GGA-PBE gives ordered Hf0.5Zr0.5O2 [P21/m] (+2.25% shear, axes [001] and [010]) a mean distance to the nearest neighbour of 2.066 Å, a shortest distance from Zr to its first shell of neighbours of 2.076 Å and a longest distance from Zr to its first shell of neighbours of 2.084 Å.
GGA-PBEsol gives Zn5Mg2O7 [Cm] ((001) plane strained biaxially by +2.4%, remaining dimensions unchanged) a mean distance to the nearest neighbour of 1.998 Å, a shortest distance from O to its first shell of neighbours of 1.992 Å and a longest distance from O to its first shell of neighbours of 2.016 Å.